{"compound": "HfZrVS₆", "space_group": "P3m1, no. 156", "method": "MACE-MPA-0+D3(BJ) (machine-learned potential)", "lowest zone-center optical phonon frequency (negative if imaginary) [cm-1]": -96.19}
{"compound": "lithium uranate", "space_group": "I4/mmm, no. 139", "method": "PBEsol", "lowest zone-center optical phonon frequency (negative if imaginary) [cm-1]": -223.9, "average electronic part of the relative permittivity": 4.151, "direction-averaged n(0)": 2.037, "double refraction (ne − no)": -0.293}
{"compound": "LaRhSi₂", "space_group": "Cmcm, no. 63", "method": "MACE-MPA-0 (machine-learned potential)", "lowest zone-center optical phonon frequency (negative if imaginary) [cm-1]": 54.44}
{"compound": "ordered BaZnGe₀.₅Sn₀.₅", "space_group": "P6̄m2, no. 187", "method": "SevenNet-l3i5 (machine-learned potential)", "lowest zone-center optical phonon frequency (negative if imaginary) [cm-1]": 45.56}
{"compound": "NbIrCu₄", "space_group": "F4̄3m, no. 216", "method": "HISS", "lowest zone-center optical phonon frequency (negative if imaginary) [cm-1]": 92.74}
{"compound": "HfZr₂Pt₄Ge₄", "space_group": "Immm, no. 71", "method": "PBEsol", "lowest zone-center optical phonon frequency (negative if imaginary) [cm-1]": 32.90}
{"compound": "C6H16ClN", "space_group": "P31c", "method": "r²SCAN+D3(BJ)", "lowest zone-center optical phonon frequency (negative if imaginary) [cm-1]": 44.01}
{"compound": "Co₄CuIn₅", "space_group": "P4/mmm, no. 123", "method": "PET-OMat-S (machine-learned potential)", "lowest zone-center optical phonon frequency (negative if imaginary) [cm-1]": 48.11}
{"compound": "CaFeSi₂", "space_group": "Cmcm, no. 63", "method": "PET-OMat-S (machine-learned potential)", "lowest zone-center optical phonon frequency (negative if imaginary) [cm-1]": -174.9}
{"compound": "IrCuS₄", "space_group": "P2/m, no. 10", "method": "PBEsol", "lowest zone-center optical phonon frequency (negative if imaginary) [cm-1]": 88.95}
{"compound": "ordered TaGa₀.₇₅Al₀.₂₅", "space_group": "Pmm2, no. 25", "method": "PBEsol", "lowest zone-center optical phonon frequency (negative if imaginary) [cm-1]": 43.35}
{"compound": "CaV₇O₁₂", "space_group": "Im3̄, no. 204", "method": "SevenNet-0 (machine-learned potential)", "lowest zone-center optical phonon frequency (negative if imaginary) [cm-1]": -176.0}
{"compound": "KAsSeTe", "space_group": "R3m, no. 160", "method": "PET-MAD-S 1.6 (machine-learned potential)", "lowest zone-center optical phonon frequency (negative if imaginary) [cm-1]": 37.72}
{"compound": "CoAu₃", "space_group": "I4/mmm, no. 139", "method": "PBEsol", "remark": "not the ground state", "lowest zone-center optical phonon frequency (negative if imaginary) [cm-1]": 93.47}
{"compound": "Mn₃Pb", "space_group": "Pm3̄m, no. 221", "method": "PET-OMat-S (machine-learned potential)", "remark": "not the ground state", "lowest zone-center optical phonon frequency (negative if imaginary) [cm-1]": 115.2}
{"compound": "AsSCl", "space_group": "P-1", "method": "rVV10", "lowest zone-center optical phonon frequency (negative if imaginary) [cm-1]": 75.13}
{"compound": "Cu2SnSTe2", "space_group": "P3m1", "method": "PBEsol", "lowest zone-center optical phonon frequency (negative if imaginary) [cm-1]": 35.48}
{"compound": "W₄N₃", "space_group": "Cmmm, no. 65", "method": "PET-MAD-S 1.6 (machine-learned potential)", "lowest zone-center optical phonon frequency (negative if imaginary) [cm-1]": 116.1}
{"compound": "NaAg2YCl6", "space_group": "R3", "method": "r²SCAN", "lowest zone-center optical phonon frequency (negative if imaginary) [cm-1]": 45.99}
{"compound": "TaCu3", "space_group": "Fm-3m", "method": "PBEsol", "lowest zone-center optical phonon frequency (negative if imaginary) [cm-1]": 158.6}
{"compound": "Hf₃RhNi₂Al₃", "space_group": "P6̄2m, no. 189", "method": "MACE-MPA-0 (machine-learned potential)", "lowest zone-center optical phonon frequency (negative if imaginary) [cm-1]": 87.15}
{"compound": "BaLa₂Fe", "space_group": "R3̄m, no. 166", "method": "PET-OMat-S (machine-learned potential)", "lowest zone-center optical phonon frequency (negative if imaginary) [cm-1]": -53.04}
{"compound": "C₁₄H₁₀", "space_group": "P2₁, no. 4", "method": "PET-OMat-S+D3(BJ) (machine-learned potential)", "lowest zone-center optical phonon frequency (negative if imaginary) [cm-1]": 41.66}
{"compound": "RhPS", "space_group": "Pmn2₁, no. 31", "method": "PBEsol", "lowest zone-center optical phonon frequency (negative if imaginary) [cm-1]": 156.8}